Simulation summary

Experimentally, unstrained LaCuOSe (tetragonal, P4/nmm) has a band gap of 2.82 eV (direct). HSE06 gives tetragonal lanthanum copper oxyselenide [P4/nmm, no. 129] (-2% axial strain in the [100] direction) a calculated band gap of 2.63 eV.
HSE03 gives PbSc2B2O7 [R32] a calculated band gap of 5.28 eV.
r2SCAN+D3(BJ) predicts that tetragonal CuSnO₂ [P4mm, no. 99] (-1% axial strain in the [100] direction) has a calculated band gap of 0.00 eV.
r²SCAN predicts that monoclinic ordered Ga₀.₇₅Al₀.₂₅P₀.₂₅As₀.₇₅ [Cm, no. 8] has a calculated band gap of 1.14 eV.